| compound | symmetry | case | theory | remark | result |
|---|---|---|---|---|---|
| zircon-type hafnium silicate | - | Fe replacing Hf (Fe_Hf), charge +1, spin 7/2, about C1 symmetry, nucleus: Fe with 6 O at 1.98 to 2.18 Å, part of the defect and with the most spin | DD-PBE0 on HSE06 geometries | - | integrated spin magnetization in the atom's Voronoi volume 4.356 electrons |
| ferroelectric orthorhombic hafnia | - | C–N defect pair (C_O–N_O), charge 0, spin 1/2, on the O site with 4 Hf at a mean 2.18 Å and the O site with 4 Hf at a mean 2.18 Å, about C1 symmetry, nucleus: C with 1 N at 1.45 Å and 4 Hf at 2.18 to 2.57 Å, part of the defect and with the most spin | HSE06 | the electron may be partly the host's own | principal ¹³C hyperfine coupling constant of smallest magnitude -6.90 MHz; middle principal component of the carbon-13 HFC tensor (ordered by magnitude) -9.12 MHz; largest-magnitude principal component of the carbon-13 HFC tensor 146 MHz; core spin-polarisation contribution to the ¹³C Fermi contact term -59.1 MHz |
| (101) surface of α-cristobalite SiO₂ with 4.9 Q³ silanols/nm² | - | band of the O-H stretch of hydrogen-bonded OH bonded to Si (the lower in wavenumber of 2 such; one mode per cell) at the reacting site after the step Hf-O-H* + InMe3 → Hf-O-InMe2* + CH4 (earlier: HfCl4 binds at O-H and loses Cl as HCl, then H2O replaces the grafted group's Cl with OH, releasing HCl (three times)), 1.6 nm² cell | r2SCAN+rVV10 | the product may have lower forms | average length of the stretching bonds 1.002 Å; axial component of the bond's Cartesian interatomic force constant 32.1 eV/Å²; dHB(H···O) 1.63 Å |
| amorphous In-Zn mixed oxide with a molar In-to-Zn ratio of 1:1 | - | O atom (bonded to 2 In and 2 Zn; 2.84 Å from the defect) at an O vacancy with one H 2.2 Å away (charge -1; as H on metal; the missing O was bonded to 2 In and 1 Zn; the metals nearest to the vacant site are Zn at 1.7 Å, In at 1.7 Å, In at 1.9 Å, Zn at 3.1 Å and Zn at 3.5 Å) | HSE06 on r2SCAN geometries | such values missed their lab check; a learned potential made the glass; it may ionize in a larger cell; metals trap two of the electrons, and in HSE06 such forms are almost never as stable as charge +1 | nuclear quadrupole coupling constant C_Q of ¹⁷O 1.52 MHz |
| Ru(acac)2 adsorbed on Al-terminated RuAl(100) precovered with 7.4 Al per nm² | - | 1.61 nm² cell, acac: acetylacetonate | optB88-vdW//rev-vdW-DF2 | the same calculation in rev-vdW-DF2 missed its lab check on clean surfaces; it binds differently on the clean surface | change in adsorption energy relative to the clean surface (positive = weaker binding) 0.04 eV |
| GaN(10-10), with one OH on each top Ga and one H on each top N | - | band of the antisymmetric Ga-N stretch of NH bonded to three Ga (mixed with the Ga-O stretch of OH bonded to Ga; 11 modes per cell), 1.0 nm² cell | PBEsol | less sure, as it couples to atoms that were held | mean harmonic wavenumber weighted by IR intensity 575 cm⁻¹ |
| amorphous In-Ga-Zn oxide (In:Ga:Zn = 3:1:1) | - | In atom (bonded to 6 O; 3.67 Å from the defect) at an O vacancy with one H 2.7 Å away (charge -1; as H on metal; the missing O was bonded to 4 In; the metals nearest to the vacant site are In at 1.9 Å, In at 2.3 Å, In at 2.6 Å, In at 2.7 Å and In at 2.8 Å) | r2SCAN | not checked against measurements; a learned potential made the glass; it may ionize in a larger cell; metals trap two of the electrons, and in HSE06 such forms are almost never as stable as charge +1; without the cell's charged background, about 0.2 eV higher per unit of positive charge; with the core hole its sign may differ | initial-state In 1s core-level shift (CLS) from the mean In binding energy in the defect-free film 0.02 eV; initial-state In 1s core-level binding energy shift relative to the same atom in the defect-free structure 0.19 eV |
| zinc-blende ZnS | F-43m | interstitial Cl | DD-RSH-CAM | a lower state may be missing; this method missed its lab check | highest thermodynamically stable charge state 1 e; lowest stable defect charge state -1 e |